FeCoNi (I4mm) (+1% biaxial strain parallel to (100)) was studied in DFT (LDA), where its DOS near E_F (about ±0.2 eV) equals 1.259 states/eV per atom, its Fermi velocity averaged over the Fermi surface equals 2.439 10⁵ m/s, its spin polarisation near the Fermi level equals -65.35 % and its largest local magnetic moment (spin contribution) equals 2.474 Bohr magnetons.
Sn3S5Se (P3m1) was studied in PBEsol+D3(BJ), where its effective mass of electrons equals 0.35 m0.